DFT results

When a random distribution of aluminum vacancies in Al3Ni2 [P-3m1, trigonal] (6.0 per 100 lattice sites, or 10% of the Al sites, atoms at rest, averaged over directions) is calculated with PBEsol + Kubo-Greenwood (remark: not checked against measurements), the residual (zero-temperature) resistivity is 52.8 μΩ·cm and the residual electrical resistivity normalized by defect concentration is 8.8 μΩ cm per % of sites.
When a random distribution of B on the C sublattice of tungsten carbide (WC) [P-6m2, hexagonal] (2.9 per 100 lattice sites, or 6% of the C sites, atoms at rest, averaged over directions) is calculated with LDA + Kubo-Greenwood on PBEsol geometries (remark: not checked against measurements; over 15% unsure, as the sampled cells differ; the extrapolation to zero broadening is over 20% unsure), the residual (zero-temperature) resistivity is 9.8 μΩ·cm and the residual electrical resistivity normalized by defect concentration is 3.3 μΩ cm per % of sites.
We ran LDA + Kubo-Greenwood on PBEsol geometries on a random distribution of Mo on the Al sublattice of AlMo3 [Pm-3n, cubic] (6.2 per 100 lattice sites, or 25% of the Al sites, atoms at rest, averaged over directions) (remark: not checked against measurements) and found that its residual (zero-temperature) resistivity is 90.7 μΩ·cm and its residual electrical resistivity normalized by defect concentration is 15 μΩ cm per % of sites.
We ran LDA + Kubo-Greenwood on PBEsol geometries on hydrogen atoms inserted at random interstitial positions in cobalt (Co) [P6_3/mmc, hexagonal] (12.0 per 100 lattice sites, begun with parallel moments, atoms at rest, averaged over directions, two spin channels in parallel) (remark: not checked against measurements; the extrapolation to zero broadening is over 20% unsure; spin mixing could raise it; functionals differ widely on it) and found that its residual (zero-temperature) resistivity is 7.7 μΩ·cm and its residual electrical resistivity normalized by defect concentration is 0.64 μΩ cm per % of sites.